First-principles data

compound  symmetry  case  theory  remark  result
Mg2Hg2SeTe3  Pm  -  HSE06  -  hole effective mass (harmonic mean over directions) 0.341 mₑ
RbSn2Br5  Fmmm  Na substituting for Rb, 1 in 4  r²SCAN  -  cell length a 11.89 angstrom; unit-cell parameter b 11.92 angstrom; length of lattice vector c 14.88 angstrom; ⟨d$_{NN}$⟩ (dopant site, 10-fold coordination) 3.530 angstrom; per-atom volume change ΔV/V$_{0}$ -2.224 %
CoNiZn$_{2}$  No. 225  (110) face, film 8.0 angstroms in thickness  r²SCAN  doubtful: it includes the strain energy of another functional's geometry  surface energy per unit area 1.5 J m⁻²
SrCu2Sn  R-3m  (11-20) surface, 4.4 Å film  HSE06  doubtful: this k-mesh is coarse for a metal  conduction band minimum below the vacuum level 3.2 eV
CsI$_{5}$Rb$_{4}$  No. 166  Ba$_\text{Rb}$ (site 2 of 2), 1 out of 12  HSE06  -  computed widest band gap in the vicinity of the Fermi level 4.362 eV; computed energy of the lowest unoccupied state relative to the highest occupied state 0.000 eV
GeHfSi$_{2}$Ti$_{2}$Zr$_{3}$  No. 38  -  PBEsol+DMFT  -  maximum dynamically screened moment of a d shell in the paramagnetic state 0.141 Bohr magnetons; largest instantaneous d-electron local moment 1.631 Bohr magnetons; m*/m$_{band}$ 1.077
Ag3PSe4  I-42m  Au substituting for Ag (site 1 of 2), 1 in 12  vdW-DF2  -  substitutional energy 0.4 eV
Nb2Mo2O11  R-3m  sheet, 1 layer  MS2  doubtful  hole effective mass (harmonic mean over directions) 1.520 mₑ
AuNa$_{2}$Rb$_{3}$Sb$_{2}$  No. 166  -  PBEsol  -  computed minimum direct band gap 1.197 eV
Ru5PdGa5Pb  P1  far pair  PBEsol  -  mean density of states in a window of roughly ±0.4 eV centred on E$_{F}$ 0.542 states/eV per atom
Pd$_{3}$Te  -  film, in (110) orientation,, thickness of about 14 Å, with substitution of the outermost Pd by Pt  r²SCAN  doubtful: the cells may differ in a second way, such as a distortion that only some of them made, so their differences needn't come from the stated change  mean density of states in a window of roughly ±0.2 eV centred on E$_{F}$ 0.563 states/eV per atom
AgCuIn2Bi2  F222  neutral Ag vacancy, 36-atom cell, from the pure elements  PBEsol  -  E$_{f}$ 0.2 eV